Calculated properties

| Formula | Space group | Case | Theory | Remark | Result | observed |
|---|---|---|---|---|---|---|
| Sc3Zr | P-6m2 | (11-20) surface, 8.1 Å film | LDA | - | near-Fermi-level density of states (DOS, window half-width ≈ 0.2 eV) 1.872 states/eV per atom | - |
| ordered Sn$_{0.25}$Si$_{0.25}$Ge$_{0.5}$ | Pmm2 | Pb incorporated on the Sn sublattice (PbSn) (site 3 of 3), doped with 12.5% lead | HISS | - | computed largest gap near E$_{F}$ 0.599 eV; computed energy gap between occupied and unoccupied states 0.599 eV | - |
| V$_{5}$S$_{8}$ | C2/m | Bi incorporated on the vanadium sublattice (Bi$_\text{V}$) (site 1 of 3), on 1 of 10 sublattice sites | GGA-PBEsol | - | energy of substitution 2.88 eV | - |
| MoTiN | P4/nmm | (1 0 0)-oriented surface, 4.6 Å thin film | MS1 | doubtful: it includes the strain energy of another functional's geometry | surface energy γ 2.91 J m⁻² | - |
| Ca4FeO5 | I4/m | (100) surface, 14.7 Å film | MACE-MPA-0 (machine-learned potential) | - | surface energy γ 0.95 J m⁻² | - |
| CoNaF$_{3}$ | Pnma | (1 0 0)-oriented surface, 8.4 Å thin film | r2SCAN+rVV10 | not the ground state; doubtful: it includes the strain energy of another functional's geometry | surface energy γ 0.76 J m⁻² | - |
| Mo$_{5}$V$_{2}$ | C2/m | (0 0 1)-oriented surface, 6.8 Å thin film | HSE | doubtful: it includes the strain energy of another functional's geometry | surface energy γ 3.61 J m⁻² | - |
| NbLa$_{2}$NaO$_{6}$ | R3 | - | HSE | - | computed largest gap near E$_{F}$ 5.341 eV; computed energy gap between occupied and unoccupied states 5.341 eV | - |
| ordered Cd$_{0.5}$Zn$_{0.5}$S$_{0.75}$Te$_{0.25}$ | R3m | Cl incorporated on the Te sublattice (ClTe), on 1 of 4 sublattice sites | optB86b-vdW | - | computed largest gap near E$_{F}$ 0.748 eV; computed energy gap between occupied and unoccupied states 0.000 eV | - |
| ordered In$_{0.125}$Ga$_{0.625}$Al$_{0.25}$Sb | P1 | neutral Al vacancy (VAl) (site 1 of 2), pure-element reservoirs, 32-atom supercell | PET-MAD-S 1.6 (machine-learned potential) | - | formation energy 2.29 eV | - |
| Cr$_{2}$CuSe$_{4}$ | I4$_{1}$/amd | - | GGA-PBEsol | - | unit-cell edge length a 7.230 Å; cell length c 10.22 Å | - |
| BaLiP | P$\bar{6}$m2 | neutral P vacancy (VP), 54 atoms/cell | HSE | - | computed energy gap between occupied and unoccupied states 0.000 eV | - |
| IrSiTe | P21/c | (100) surface, 11.5 Å film | TASK | - | electron affinity (EA) 4.43 eV | - |
| ordered SrTe$_{0.5}$Se$_{2.5}$ | Cmm2 | - | r2SCAN+rVV10 | - | formation enthalpy -1.15 eV/atom | - |
| Sb4Te3 | R-3m | Al substituting for Sb (6-fold site), 1 in 16 | WC | - | computed energy gap between occupied and unoccupied states 0.000 eV | - |
| RhNbAs$_{2}$ | Pnma | (1 0 0)-oriented surface, 8.5 Å thin film | LDA | - | E$_{vac}$ − E$_{F}$ 4.91 eV | - |
| SrHOBr | P6$_{3}$mc | Cl incorporated on the O sublattice (ClO), on 1 of 8 sublattice sites | r²SCAN | - | net spin magnetization integrated over the cell 1 μB | - |
| Al$_{5}$W | P6$_{3}$22 | - | GGA-PBEsol | - | near-Fermi-level density of states (DOS, window half-width ≈ 0.4 eV) 0.176 states/eV per atom | - |
| Al$_{5}$NiHf | P4/mmm | Sc incorporated on the Hf sublattice (ScHf), on 1 of 4 sublattice sites | PET-OMAD-S (machine-learned potential) | - | energy of substitution -0.47 eV | - |
| Rb2TlAs | Amm2 | - | r²SCAN | - | bulk modulus B$_{0}$ 16 GPa | - |
| Al$_{8}$ZnNi$_{6}$ | R$\bar{3}$ | Cd incorporated on the Al sublattice (CdAl) (11-fold site), on 1 of 16 sublattice sites | GGA-PBEsol | - | near-Fermi-level density of states (DOS, window half-width ≈ 0.4 eV) 0.353 states/eV per atom | - |
| NiPdCo$_{3}$ | Cmcm | (0 1 0)-oriented surface, 11.2 Å thin film | r2SCAN+rVV10 | - | E$_{vac}$ − E$_{F}$ 4.48 eV | - |
| CdSiP$_{2}$ chalcopyrite | - | - | LDA | - | formation enthalpy -0.20 eV/atom | formation enthalpy -108.8 kJ/mol |
| LaAuInGa2 | Imm2 | - | r2SCAN+D3(BJ) | - | near-Fermi-level density of states (DOS, window half-width ≈ 0.2 eV) 0.268 states/eV per atom | - |